Computed values

As4 Ca2 Ir1 Ni3 (space group P-4m2) by r²SCAN => atomic volume 16.6 Å^3/atom
Al1 N8 Ti7 (space group Fm-3m) by r²SCAN => atomic volume 9.3 Å^3/atom
Ba1 Ca1 Mg17 (space group R3m) by r²SCAN => atomic volume 25.8 Å^3/atom
Br8 K2 Nb1 Tl1 (space group P-1) by r2SCAN+rVV10 => atomic volume 33.1 Å^3/atom
ordered La3PTe1.5S0.5 (space group C2/m) by r2SCAN+rVV10 => atomic volume 30.1 Å^3/atom
MgPt3O6 (space group Cmmm) by r²SCAN => atomic volume 11.2 Å^3/atom
C1 Hf1 Mn2 Si1 (space group Cmcm) by r²SCAN => atomic volume 12.6 Å^3/atom
Na2SeS (space group P-6m2) by r²SCAN => atomic volume 23.6 Å^3/atom
As1 Ba1 Se3 (space group Pna21) by r2SCAN+rVV10 => atomic volume 29.5 Å^3/atom
BaPtBi2 (space group Cmmm) by r2SCAN+rVV10 => atomic volume 30.7 Å^3/atom
Ca1 Ga4 Pt3 (space group P4/mmm) by r²SCAN => atomic volume 18.5 Å^3/atom
B2 C2 Y1 (space group I4/mcm) by r²SCAN => atomic volume 10.2 Å^3/atom
Ga2 Mo1 Nb2 (space group P4/mbm) by r²SCAN => atomic volume 16.1 Å^3/atom
Cu8 Ni1 Zn3 (space group Pm) by r²SCAN => atomic volume 11.8 Å^3/atom
Ac2 Ca1 Ce1 P4 (space group P2/m) by r2SCAN+rVV10 => atomic volume 27.7 Å^3/atom
Cr1 O24 P6 Sb3 (space group R3) by r2SCAN+U => atomic volume 13.0 Å^3/atom